DFT results

formula  symmetry  system  theory  remark  result
LiScO2  P41212  -  PBEsol  -  hole conductivity effective mass (directional harmonic mean) 4.597 mₑ; G<sub>VRH</sub> 19.99 GPa; isotropic Young's modulus in the Voigt–Reuss–Hill (VRH) scheme 54.71 GPa; elastic stiffness constant C<sub>11</sub> 74.32 GPa; elastic stiffness constant C<sub>12</sub> 66.81 GPa
Cd2TiSnO6  R3  +2% biaxial strain in the (0001) plane  r2SCAN  doubtful  hole conductivity effective mass (directional harmonic mean) 1.585 mₑ; strain energy per atom 9.802 meV per atom
O6 Si2 Zr1  C2  ε_[100] = -1%, uniaxial  RPBE  -  hole conductivity effective mass (directional harmonic mean) 4.259 mₑ; strain energy per atom 0.320 meV per atom; axial stress under uniaxial loading (tensile positive) -0.619 GPa
ordered MoSe<sub>1.25</sub>S<sub>0.75</sub>  Cm  ε_[010] = -1%, uniaxial  rev-vdW-DF2  -  hole conductivity effective mass (directional harmonic mean) 0.951 mₑ; strain energy per atom 1.179 meV per atom; axial stress under uniaxial loading (tensile positive) -1.838 GPa